{"formula": "HfSn₃O₈", "sg": "Cm, monoclinic", "case": "neutral O vacancy (site 6 of 8), 36-atom cell, from the pure elements", "xc": "OFR2", "remark": "doubtful: it includes the strain energy of another functional's geometry", "energy of formation [eV]": 4.02}